Simulation summary

| formula | case | method | remark | q_O (IAO, ground state) [e] |
|---|---|---|---|---|
| amorphous Al2O3 on amorphous SiO2 | O atom (bonded to 3 Al at 1.74 to 1.95 Å; 2.7 Å from the defect's centre; 3.2 Å into the amorphous Al2O3 from the interface) at an O vacancy with added 2 H (charge 0; 0.8 Å into the amorphous Al2O3 from the interface) in a stack | HSE06 | one small model of the interface | -0.89 |
| SiO2/4H-SiC(11-20) | O atom (bonded to 2 Si at 1.63 to 1.64 Å with an angle of 129°; 2.7 Å from the defect's centre; 0.5 Å into the amorphous SiO2 from the interface) at N on C's site with added H (charge 0; 2.1 Å into the 4H-SiC from the interface) in a stack | HSE06 | one small model of the interface | -0.90 |